| Formula | Symmetry | Case | Method | Average distance from each atom to its closest neighbor [Å] | Geometric slab thickness excluding atomic radii [Å] | Shortest interatomic distance [Å] |
|---|---|---|---|---|---|---|
| niobium monocarbide (110) | F$\bar{4}$3m, no. 216 | 3.4 Å slab | DFT-PBE | 2.010 | 1.737 | 2.010 |
| scheelite-type calcium tungstate (001) | - | 11.5 Å slab | DFT-PBE | 1.908 | 10.56 | 1.783 |